Calculated properties

HSE06 gives Ta substituting for Sr (TaSr) in B2 Rh2 Sr1 (Fddd) (1 in 8) a ΔE_sub of 4.21 eV.
PBEsol predicts that S6 Sn1 Sr5 (C2/m) (remark: doubtful) has an electron band mass of 0.42 m0.
r2SCAN predicts that Zn substituting for Ga (ZnGa) in Ga2 Sc5 Te1 (Fmmm) (1 in 8) has an average DOS within approximately ±0.4 eV of the Fermi level of 1.058 states/eV per atom.
AM05 gives Au2 Ba4 Br1 Cl1 S4 (P2/m) (remark: doubtful: the cells may differ in a second way, such as a distortion that only some of them made, so their differences needn't come from the stated change) an electron band mass of 1.57 m0.
r²SCAN+D4 gives Te substituting for I (3-fold site) in Cs2Li3I5 (C2/m) (6.67% Te) a net magnetic moment of the simulation cell (spin only) of 1 μB and a largest atomic spin magnetic moment of 0.515 μB.
vdW-DF predicts that Ti substituting for Ta (TiTa) (site 1 of 2) in C7 Nb3 Ta4 (R-3m) (25% Ti) has an average DOS within approximately ±0.4 eV of the Fermi level of 0.341 states/eV per atom.
r²SCAN+D3(BJ)-ATM gives Te substituting for Ta in Ta2VO6 (P42/mnm) (12.5% Te) (remark: not the ground state) a net magnetic moment of the simulation cell (spin only) of 11 μB and a largest atomic spin magnetic moment of 2.123 μB.
PBEsol+DMFT gives a (001)-oriented As1 Cr1 Pd1 surface (Pnma) (15.1 Å film) a largest persistent d-electron local moment in the paramagnet of 3.963 μB and a largest instantaneous d-shell moment m_inst of 4.113 μB.
r2SCAN gives a neutral Ca-on-Au antisite (CaAu) (5-fold site) in Au3 Ca2 Ga4 In1 (P-4m2) (30-atom cell, from the pure elements) a ΔEf of 2.17 eV.
HSE06 predicts that a (10-11)-oriented Au2 Sn3 surface (R-3c) (11.7 Å film) has a vacuum work function of 4.45 eV.
MS1 gives Si substituting for C (SiC) (next to 2 Ta and 4 Ti) in C4 Ta3 Ti5 (Cm) (1 in 8) (remark: doubtful: it includes the strain energy of another functional's geometry) a ΔE_sub of 3.51 eV.
r²SCAN+SOC gives a (100)-oriented Al1 Zn1 Zr2 surface (I4/mmm) (4.3 Å film) a γ_surf of 1.66 J/m^2.
HSE06+D3(BJ) predicts that Pt3 Se10 Zr2 (C2/m) has a computed minimum direct band gap of 1.090 eV and a reciprocal of the direction-averaged inverse hole effective mass of 0.789 m0.
HSE06 predicts that a (110)-oriented C5 Ta3 V2 surface (I4/mmm) (6.5 Å film) has a vacuum work function of 3.61 eV.
HSE06 predicts that a (100) film of Ta5Ga3 (about 10 Å thick, with In for the outermost Ga) has a vacuum work function of 4.26 eV.
PBEsol gives P substituting for S (next to 1 Cr and 2 In) in a sheet of InCrS3 (1 in 12) (remark: doubtful) a vacuum work function of 5.85 eV.